First-principles data

Q: What does LDA give for infinite-layer CaCuO2?
A: The DOS within ~0.2 eV of EF is 0.172 states/eV per atom and the mean Fermi velocity ⟨vF⟩ is 6.750 10⁵ m/s.

Task: estimate the PBEsol result for NbV2Si6 [C222, #21].
Answer: DOS within ~0.2 eV of EF 0.490 states/eV per atom

Q: What does PBEsol give for a sheet of TiSnSe4 (-1% biaxial strain in its plane)?
A: The DOS within ~0.2 eV of EF is 0.200 states/eV per atom, the strain-induced change in total energy is 2.367 meV per atom and the avg. in-plane σ2D (tension > 0) is -0.812 N/m.

Task: estimate the PBEsol result for hcp metallic lithium (biaxially strained by +3.6% in the (11-20) plane).
Answer: DOS within ~0.2 eV of EF 0.494 states/eV per atom, mean Fermi velocity ⟨vF⟩ 7.968 10⁵ m/s, strain-induced change in total energy 4.063 meV per atom and mean in-plane normal stress in the tension-positive convention 0.859 GPa

Task: estimate the PBE result for Ti4Mo2CN [P-3m1, #164] (under an applied pressure of 4 GPa).
Answer: DOS within ~0.2 eV of EF 0.886 states/eV per atom

Task: estimate the LDA result for GeSi3C3Sn [P3m1, #156].
Answer: DOS within ~0.2 eV of EF 0.221 states/eV per atom

Q: What does PBE+SOC give for HfN [Fm-3m] (on the lattice of TiN)?
A: The DOS within ~0.2 eV of EF is 0.242 states/eV per atom and the mean Fermi velocity ⟨vF⟩ is 12.63 10⁵ m/s.

Task: estimate the revPBE result for ordered Na0.5Li0.5FeP [P4mm, #99].
Answer: DOS within ~0.2 eV of EF 0.449 states/eV per atom

Q: What does PBEsol give for CsCl-type AgLa (biaxially strained by -1% in the (001) plane)?
A: The DOS within ~0.2 eV of EF is 1.073 states/eV per atom and the mean Fermi velocity ⟨vF⟩ is 4.478 10⁵ m/s.

Q: What does revPBE give for Ti2CN [R-3m, #166] (in the Hf2CN lattice)?
A: The DOS within ~0.2 eV of EF is 0.453 states/eV per atom and the mean Fermi velocity ⟨vF⟩ is 4.590 10⁵ m/s.

Task: estimate the WC result for a free-standing 2D crystal of TiSSe.
Answer: DOS within ~0.2 eV of EF 0.239 states/eV per atom

Task: estimate the MS2 result for Ta2NbCN2 [Pm, #6].
Answer: DOS within ~0.2 eV of EF 0.218 states/eV per atom

Q: What does r2SCAN+rVV10 give for Nb2RuCu [P4/mmm, #123]?
A: The DOS within ~0.2 eV of EF is 0.744 states/eV per atom and the mean Fermi velocity ⟨vF⟩ is 3.217 10⁵ m/s.

Q: What does PBEsol give for TaVS5 [I4mm, #107] (under an applied pressure of 2 GPa)?
A: The DOS within ~0.2 eV of EF is 0.546 states/eV per atom.

Q: What does vdW-DF-cx give for Cu4Zn [P-6m2, #187] (sheared by +3.6% between the [0001] and [11-20] axes)?
A: The DOS within ~0.2 eV of EF is 0.295 states/eV per atom.

Q: What does PBE give for Ti2AgCu [P4mm] (+1.12% shear strain between [001] and [100])?
A: The DOS within ~0.2 eV of EF is 0.611 states/eV per atom, the mean Fermi velocity ⟨vF⟩ is 3.596 10⁵ m/s, the strain-induced change in total energy is 0.514 meV per atom and the shear component of the stress tensor is 0.921 GPa.